Calculations on In7 P8 Y1 (P4/mmm, tetragonal) (distant dopant pair) with HSE06 (remark: doubtful: it includes the strain energy of another functional's geometry) yield an interaction energy of the pair (negative for attraction) of -0.035 eV.

With vdW-DF3-opt1, we obtain for Al7 Ge1 Ti4 (P$\bar{1}$, triclinic) (short dopant–dopant distance) (remark: doubtful: it includes the strain energy of another functional's geometry) an interaction energy of the pair (negative for attraction) of 0.197 eV.

Calculations on Br1 S11 Ta6 (P3, trigonal) (distant dopant pair) with MACE-MPA-0 (machine-learned potential) (remark: doubtful: it includes the strain energy of another functional's geometry) yield an interaction energy of the pair (negative for attraction) of -0.080 eV.

With r2SCAN+D4, we obtain for Ba12 P2 Sr3 Te13 (Fmm2, orthorhombic) (short dopant–dopant distance) (remark: doubtful: the cells may be in different spin or electronic states, so their differences needn't come from the stated change) an interaction energy of the pair (negative for attraction) of -0.248 eV.

With PET-OMat-S (machine-learned potential), we obtain for Co7 Cr1 Ta4 (C2, monoclinic) (middle pair) an interaction energy of the pair (negative for attraction) of 0.010 eV.

Calculations on Ga3 In12 N13 Si2 (P1, triclinic) (short dopant–dopant distance) with r2SCAN+D4 yield an interaction energy of the pair (negative for attraction) of -2.942 eV.

Calculations on Cd9Hg6Te2Se13 (Cm) (close pair) with HSEsol (remark: doubtful: it includes the strain energy of another functional's geometry) yield an interaction energy of the pair (negative for attraction) of -0.077 eV.

With PBEsol, we obtain for C2 Mo5 N6 Ta6 V1 (Cm, monoclinic) (short dopant–dopant distance) (remark: doubtful: the reference from which the result counts may be unsound) an interaction energy of the pair (negative for attraction) of -0.693 eV.

With r2SCAN, we obtain for Ta1 Ti4 W13 (Cm, monoclinic) (middle pair) (remark: doubtful: the reference from which the result counts may be unsound) an interaction energy of the pair (negative for attraction) of 0.047 eV.

With HISS, we obtain for Al11 Cu2 Ga1 Ti2 (C2/m, monoclinic) (middle pair) (remark: doubtful: it includes the strain energy of another functional's geometry) an interaction energy of the pair (negative for attraction) of 0.081 eV.

Calculations on Be2 Cu4 P1 S7 Sn2 (Cm, monoclinic) (distant dopant pair) with r2SCAN yield an interaction energy of the pair (negative for attraction) of -0.006 eV.

Calculations on Mg7CoGe6O21 (P-1) (close pair) with r2SCAN+rVV10 (remark: doubtful: it includes the strain energy of another functional's geometry) yield an interaction energy of the pair (negative for attraction) of -1.627 eV.

Calculations on Ga19Pb2N9P12 (P1) (close pair) with PET-OMat-S (machine-learned potential) (remark: doubtful: the cells may differ in a second way, such as a distortion that only some of them made, so their differences needn't come from the stated change) yield an interaction energy of the pair (negative for attraction) of -2.106 eV.

With PBE0, we obtain for Ca2 In4 N1 O7 (Cm, monoclinic) (short dopant–dopant distance) (remark: doubtful: it includes the strain energy of another functional's geometry) an interaction energy of the pair (negative for attraction) of -1.316 eV.

With MACE-MPA-0+D3(BJ) (machine-learned potential), we obtain for Hg11 Li1 Se6 Te6 (P1, triclinic) (middle pair) an interaction energy of the pair (negative for attraction) of 0.448 eV.

Calculations on Br1 C9 Si10 (Cm, monoclinic) (distant dopant pair) with PBEsol (remark: doubtful: the reference from which the result counts may be unsound) yield an interaction energy of the pair (negative for attraction) of -0.273 eV.

With WC, we obtain for Cu4 S5 Se2 Sn2 Te1 Zn2 (P1, triclinic) (middle pair) (remark: doubtful: it includes the strain energy of another functional's geometry) an interaction energy of the pair (negative for attraction) of 0.035 eV.

Calculations on Cu1 Mg7 Pb4 (Fd$\bar{3}$m, cubic) (distant dopant pair) with SevenNet-l3i5 (machine-learned potential) yield an interaction energy of the pair (negative for attraction) of 0.265 eV.

Calculations on Ga7AlSiAs7 (P1) (close pair) with r2SCAN+D3(BJ)-ATM (remark: doubtful) yield an interaction energy of the pair (negative for attraction) of -0.016 eV.

With PET-OMat-S (machine-learned potential), we obtain for Ba1 O7 Rh4 S1 (R$\bar{3}$m, rhombohedral) (distant dopant pair) (remark: doubtful) an interaction energy of the pair (negative for attraction) of -0.045 eV.

With BEEF-vdW, we obtain for Mg5 Pt20 Sn2 Zn13 (I4, tetragonal) (short dopant–dopant distance) (remark: doubtful: it includes the strain energy of another functional's geometry) an interaction energy of the pair (negative for attraction) of 0.186 eV.

With BEEF-vdW, we obtain for Br16 Ca3 Ge3 Na6 Se2 (P1, triclinic) (distant dopant pair) (remark: doubtful: it includes the strain energy of another functional's geometry) an interaction energy of the pair (negative for attraction) of -0.582 eV.

With HSE06, we obtain for P2 Se13 Sn12 Sr3 (P1, triclinic) (distant dopant pair) (remark: doubtful: it includes the strain energy of another functional's geometry) an interaction energy of the pair (negative for attraction) of -0.226 eV.

With r2SCAN, we obtain for C4 Nb7 Ta1 (P$\bar{1}$, triclinic) (distant dopant pair) (remark: doubtful: the cells may differ in a second way, such as a distortion that only some of them made, so their differences needn't come from the stated change) an interaction energy of the pair (negative for attraction) of 0.000 eV.